Simulation summary

r²SCAN predicts that Sb substituting for Te (site 2 of 5) in MgHg5SeTe5 (space group P1) (1 in 15) has a substitutional energy of 1.05 eV.

HSE06 gives a Ca atom occupying a Ba lattice site in barium silicide (space group P4$_3$32, no. 212) (substituted fraction x = 1/16) (remark: doubtful: it includes the strain energy of another functional's geometry) a substitutional energy of 0.29 eV.

PET-OMat-S (machine-learned potential) gives a Hf atom occupying a Co lattice site (site 1 of 2) in C14 TaCo$_2$ (substituted fraction x = 1/24) a substitutional energy of 0.62 eV.

r²SCAN+rVV10 gives a P atom occupying a Bi lattice site in LaNiBi (space group P6$_3$/mmc, no. 194) (substituted fraction x = 1/12) a substitutional energy of -1.53 eV.

HSE06 gives a Pt atom occupying a Pd lattice site (site 2 of 3) in La$_2$Pd$_4$Al$_3$Si (space group P-4m2, no. 115) (substituted fraction x = 1/16) a substitutional energy of -0.53 eV.

r²SCAN+D3(BJ) gives Br substituting for S (site 3 of 4) in Sn5S8Se2 (space group P-3m1) (1 in 24) (remark: doubtful) a substitutional energy of 0.23 eV.

LDA gives Sn substituting for Mo in MgMoN2 (space group P63/mmc) (1 in 8) a substitutional energy of 6.45 eV.

OFR2 gives Sn substituting for Ge (site 2 of 2) in Mo12PtGe3 (space group Pmmm) (1 in 6) (remark: doubtful: it includes the strain energy of another functional's geometry) a substitutional energy of 0.92 eV.

N12 gives a P atom occupying an O lattice site (next to 3 Ga and 1 Ni) in inverse spinel nickel gallium oxide (space group Imma, no. 74) (substituted fraction x = 1/16) (remark: not the ground state; doubtful: it includes the strain energy of another functional's geometry) a substitutional energy of 5.34 eV.

r²SCAN predicts that an In atom occupying a Cd lattice site in ordered Cd$_{0.5}$Hg$_{0.25}$Zn$_{0.25}$Se (space group Amm2, no. 38) (substituted fraction x = 1/8) has a substitutional energy of 0.77 eV.

r²SCAN+SOC gives a Be atom occupying a Sn lattice site in Ti$_2$Sn (space group P6$_3$/mmc, no. 194) (substituted fraction x = 1/12) (remark: doubtful: it includes the strain energy of another functional's geometry) a substitutional energy of 1.15 eV.

r²SCAN gives an As atom occupying a Ge lattice site (site 6 of 8) in SnGe$_2$ (space group Cm, no. 8) (substituted fraction x = 1/24) a substitutional energy of 0.44 eV.